Calculations on Cs2NiF5 in P4/mmm with DFT (r2SCAN) (remark: doubtful) yield a hole mass (harmonic mean over directions) of 1.546 m_e.

With SCAN, we obtain for Li2BaNb2O7 in I4/mmm a hole mass (harmonic mean over directions) of 1.593 m_e.

With AK13, we obtain for akimotoite (magnesium metasilicate) in R-3, rhombohedral (under uniaxial strain of -4.5% in the [1-100] direction) a hole mass (harmonic mean over directions) of 1.598 m_e.

With DFT (PBEsol), we obtain for monoclinic Ba2MnP2O8 in C2/m, monoclinic (-1.6% equibiaxial strain in (001)) (remark: doubtful) a hole mass (harmonic mean over directions) of 1.889 m_e.